First-principles data

MoTiC2 [P-6m2], (11-20) surface, 5.4 Å film by SevenNet-0 (machine-learned potential) -> surface energy 1.82 J m⁻²
LaYH₂O₄ [Pm], neutral H self-interstitial (Hᵢ), 32-atom supercell, referenced to the pure elements by PBEsol -> energy of formation 2.12 eV
Ni₃Au₃Sn₂ [R3̄m], substitutional Zn on the Au site (Zn(Au)) (8-fold site), 16.7% Zn-doped by r²SCAN -> lattice parameter a 4.298 angstrom, cell parameter along the c axis 23.81 angstrom, average distance from the dopant site to its 8 nearest neighbors 2.628 angstrom, ΔV/V (per-atom volumes) -2.192 %
KRb₃NiHgO₄ [Amm2] by HSE06 -> net spin moment 0.20 μ_B/atom
TiVO₄(010) surface [Cmmm], 6.6 Å thick layer by PBE -> IP 5.28 eV
alpha-cristobalite SiO₂(001) surface, 15.5 Å thick layer by PBE+D3 -> calculated VBM–CBM gap 3.88 eV [observed: bulk SiO2 (quartz, P3121): band gap 9.0 eV (approximate)]
AuIn₂(110) surface [Fm3̄m], 6.9 Å thick layer by r²SCAN -> average nearest-neighbor distance ⟨d_NN⟩ 2.834 angstrom, slab thickness d between the centres of the outermost atoms 4.919 angstrom, shortest interatomic distance 2.801 angstrom
LiNiP₂O₇ [C2], neutral P vacancy (V(P)), 33-atom supercell, referenced to the pure elements by PBEsol -> energy of formation 10.07 eV